Computed values

When a neutral vacant oxygen site (Va_O) (3-fold site) in CaTiO₃ in Imma (supercell of 40 atoms) is calculated with r2SCAN meta-GGA, the displacement d_max of the most displaced host atom is 0.125 Å.

We ran r2SCAN meta-GGA on a neutral N interstitial in Pd4In3Al in R3 (32-atom cell) and found that its displacement d_max of the most displaced host atom is 0.399 Å.

We ran r2SCAN meta-GGA on neutral phosphorus on the aluminum site (P_Al) in Ga₃AlN₂P₂ in Amm2 (supercell of 32 atoms) and found that its displacement d_max of the most displaced host atom is 0.496 Å.

When neutral oxygen at an interstitial site (Oᵢ) in BaIr₂ in P4₃32 (supercell of 24 atoms) is calculated with r2SCAN meta-GGA, the displacement d_max of the most displaced host atom is 0.129 Å.

When neutral hydrogen at an interstitial site (Hᵢ) in willemite-II Si₃N₄ (supercell of 28 atoms) is calculated with r2SCAN meta-GGA, the displacement d_max of the most displaced host atom is 0.086 Å.

We ran r2SCAN meta-GGA on neutral hydrogen at an interstitial site (Hᵢ) in GaAl₆P₄As₃ in R3m (supercell of 42 atoms) and found that its displacement d_max of the most displaced host atom is 0.841 Å.

When a neutral H interstitial in MgZr9In2 in P4/mmm (24-atom cell) is calculated with r2SCAN meta-GGA, the displacement d_max of the most displaced host atom is 0.018 Å.

When a neutral oxygen interstitial (Oᵢ) in double perovskite Sr₂GdRuO₆ (supercell of 40 atoms) is calculated with DFT (PBEsol) (remark: not the ground state), the displacement d_max of the most displaced host atom is 0.260 Å.

When neutral hydrogen at an interstitial site (Hᵢ) in Sr₂SnSb₂ in P4/mbm (supercell of 30 atoms) is calculated with r2SCAN meta-GGA, the displacement d_max of the most displaced host atom is 0.255 Å.

When a neutral C interstitial in Ba6AgN in R-3 (32-atom cell) is calculated with r2SCAN meta-GGA, the displacement d_max of the most displaced host atom is 0.624 Å.

When a neutral Cu interstitial in KCaCl3 in Cmcm (30-atom cell) is calculated with r2SCAN meta-GGA, the displacement d_max of the most displaced host atom is 0.144 Å.

We ran r2SCAN meta-GGA on a neutral yttrium interstitial (Yᵢ) in Y₈CGe₃Te₄ in R3̄m (supercell of 32 atoms) and found that its displacement d_max of the most displaced host atom is 0.930 Å.

We ran r2SCAN meta-GGA on a neutral hafnium interstitial (Hfᵢ) in Sc₂Hf₂Zr in R3̄m (supercell of 35 atoms) and found that its displacement d_max of the most displaced host atom is 2.342 Å.

We ran r2SCAN meta-GGA on a neutral Ga interstitial in Sr2Ag3GaAl4 in P-4m2 (30-atom cell) (remark: doubtful: a label or description may not fit the structure that was computed) and found that its displacement d_max of the most displaced host atom is 2.425 Å.

We ran DFT (PBEsol) on a neutral S interstitial in Li2US3 in C2/m (36-atom cell) and found that its displacement d_max of the most displaced host atom is 0.738 Å.

When a neutral vacant oxygen site (Va_O) (site 3 of 4) in MgMnVP₂O₈F₂ in P1̄ (supercell of 30 atoms) is calculated with r2SCAN meta-GGA, the displacement d_max of the most displaced host atom is 0.164 Å.

We ran r2SCAN meta-GGA on neutral nitrogen at an interstitial site (Nᵢ) in MgHf₃Pd₄ in P4/mmm (supercell of 32 atoms) and found that its displacement d_max of the most displaced host atom is 0.486 Å.

When neutral boron at an interstitial site (Bᵢ) in HfZr₃NbN₅ in R3m (supercell of 30 atoms) is calculated with r2SCAN meta-GGA, the displacement d_max of the most displaced host atom is 1.450 Å.

We ran r2SCAN meta-GGA on a neutral nitrogen interstitial (Nᵢ) in ZrTi₂AgN in P4/mmm (supercell of 30 atoms) and found that its displacement d_max of the most displaced host atom is 0.195 Å.

When a neutral niobium interstitial (Nbᵢ) in Ti₂TaNbC₂ in P3m1 (supercell of 48 atoms) is calculated with r2SCAN meta-GGA, the displacement d_max of the most displaced host atom is 0.230 Å.

When a neutral zirconium interstitial (Zrᵢ) in Hf₂ZrN in Pnna (supercell of 32 atoms) is calculated with r2SCAN meta-GGA, the displacement d_max of the most displaced host atom is 0.461 Å.

We ran r2SCAN meta-GGA on neutral lithium at an interstitial site (Liᵢ) in RbAsO₂ in Pbcm (supercell of 32 atoms) and found that its displacement d_max of the most displaced host atom is 0.454 Å.

When a neutral Ag interstitial in Ag11CuSn3Sb in Pmm2 (32-atom cell) is calculated with r2SCAN meta-GGA, the displacement d_max of the most displaced host atom is 2.495 Å.

When a neutral fluorine interstitial (Fᵢ) in CsAgZrF₆ in P312 (supercell of 27 atoms) is calculated with HSE06 hybrid DFT, the displacement d_max of the most displaced host atom is 1.463 Å.